Simulation summary

1. SiH3N(CH3)2* dissociation to N(CH3)2* and SiH3* on Si-precovered, Si-terminated TaSi2(10-12) (11.8 added atoms/nm²), 1.53 nm² cell: harmonic transition-state theory on RPBE//rev-vdW-DF2 log10(k_f/s⁻¹) at 200 °C 7.6, log10(k_f/s⁻¹) at 300 °C 8.4, log10(k_f/s⁻¹) at 400 °C 9.0, log10(k_rev/s⁻¹) at 300 °C, per site at unit coverages -2.0, common logarithm of the reaction probability per molecule striking the surface from the gas at 300 °C -9.2
2. the reaction Ir(MeCp)* → Ir(cyclo[C(CH2)CHCHCHCH])* + H* on Ir(100): harmonic transition-state theory on r²SCAN+rVV10//rev-vdW-DF2 (remark: the same calculation in rev-vdW-DF2 missed its lab check on barriers; the barrier may be too low, as DFT didn't follow the whole path) log10(k_f/s⁻¹) at 200 °C 7.0, log10(k_f/s⁻¹) at 300 °C 7.7, log10(k_f/s⁻¹) at 400 °C 8.2